DFT (PBE) run on α-Sn (space group Fd-3m), -0.8% uniaxial strain along [001] finished: near-Fermi-level density of states (DOS, window half-width ≈ 0.2 eV) = 0.085 states/eV per atom
hybrid DFT (HSE06) run on orthorhombic SnGeSe2 (space group #26) finished: calculated bandgap energy = 1.20 eV
DFT (PBEsol) run on orthorhombic NbWO4 (space group #47), lattice fixed to that of WIrO4 (remark: doubtful: the average over energy may be far from the value at the Fermi level itself, and can even change the other way) finished: near-Fermi-level density of states (DOS, window half-width ≈ 0.4 eV) = 0.622 states/eV per atom
SevenNet-l3i5 (machine-learned potential) run on trigonal magnesium germanium nitride (space group #156) finished: G_VRH = 64.61 GPa, modulus of elasticity (Hill average) = 167.4 GPa, elastic stiffness constant C11 = 239.1 GPa, elastic stiffness constant C12 = 110.5 GPa, elastic stiffness constant C13 = 70.54 GPa, elastic stiffness constant C33 = 248.9 GPa
PBE+D3(BJ) run on trigonal Bi2SbTe3 (space group #156), uniaxial [1-100] strain of -1.2% finished: cell volume per atom = 32.7 A^3/atom
DFT (LDA) run on monoclinic Mn2CdO3 (space group #12), ferromagnetically ordered finished: net spin moment = 1.65 μB per atom
DFT (LDA) run on orthorhombic TiHfSi2 (space group #47) finished: near-Fermi-level density of states (DOS, window half-width ≈ 0.2 eV) = 0.482 states/eV per atom
DFT (r2SCAN) run on rhombohedral SnTiCd2O6 (space group #146), ε_biax = +0.8% in the (0001) plane finished: calculated direct gap Eg,dir = 2.873 eV
DFT (PBEsol) run on hexagonal Cd2Th (space group #191) (remark: without LO-TO splitting) finished: highest Γ-point phonon frequency = 150 1/cm
PET-OMAD-S (machine-learned potential) run on tetragonal copper silver selenide (space group #129), uniaxial [110] strain of +1.5% finished: total energy per atom referenced to zero strain = 0.307 meV atom⁻¹, uniaxial tensile stress (negative in compression) = 0.371 GPa
DFT (r2SCAN) run on orthorhombic Ni5Pt3IrFe3 (space group #47) (remark: doubtful: it includes the strain energy of another functional's geometry) finished: formation energy = -0.14 eV atom⁻¹
HSE06@PBE run on Li2TaNbO6 (space group I4mm), -0.75% biaxial strain in the (001) plane finished: calculated direct gap Eg,dir = 4.046 eV
vdW-DF run on orthorhombic Co5Ir (space group #38), under 1.5 GPa pressure finished: net spin moment = 1.36 μB per atom
MACE-MPA-0 (machine-learned potential) run on ReWS3Se (space group P3m1) (remark: doubtful: it includes the strain energy of another functional's geometry) finished: formation energy = -0.47 eV atom⁻¹
DFT (r2SCAN) run on monoclinic iron(III) tantalate (space group #14) (remark: not the ground state) finished: calculated bandgap energy = 0.64 eV
DFT (PBEsol) run on orthorhombic Ni5CoFe2 (space group #47), ε_biax = -2.4% in the (100) plane finished: calculated bandgap energy = 0.00 eV
PET-MAD-S 1.6 (machine-learned potential) run on monoclinic AuLiNa6S4 (space group #12) (remark: without LO-TO splitting) finished: highest Γ-point phonon frequency = 487 1/cm
r²SCAN+rVV10 run on orthorhombic Al4PAs3 (space group #38) finished: cell volume per atom = 22.1 A^3/atom
DFT (PBE) run on hexagonal Mo3NbN4 (space group #187) finished: calculated bandgap energy = 0.00 eV
PET-OMat-S (machine-learned potential) run on monoclinic Ga6ScAlN8 (space group #12) finished: G_VRH = 131.9 GPa, modulus of elasticity (Hill average) = 325.7 GPa, VRH Poisson's ratio = 0.235, longitudinal sound velocity vl (polycrystalline) = 7.752 km/s, S-wave velocity of the polycrystalline material = 4.562 km/s, elastic-constant Debye temperature TD = 701.8 K
DFT (PBEsol) run on monoclinic Sn2Ag3Pd3 (space group #6), lattice fixed to that of Ni3Ag3Sn2 finished: mean nearest-neighbor separation = 2.577 angstrom, average distance from the Pd site to the atoms in its nearest-neighbour shell = 2.703 angstrom
SCAN run on tetragonal Pt6FeMn (space group #123), ε_biax = +0.8% in the (100) plane finished: near-Fermi-level density of states (DOS, window half-width ≈ 0.2 eV) = 0.588 states/eV per atom, spin polarization P close to the Fermi level = 8.63 %, largest local spin magnetic moment μ_spin = 4.068 Bohr magnetons
DFT (LDA) run on half-Heusler HfPtGe (space group F-43m) (remark: doubtful) finished: ⟨ε∞⟩ = 18.25, polarization-averaged long-wavelength refractive index = 4.271
rev-vdW-DF2 run on InB2N3 (space group P-6m2) finished: near-Fermi-level density of states (DOS, window half-width ≈ 0.4 eV) = 0.323 states/eV per atom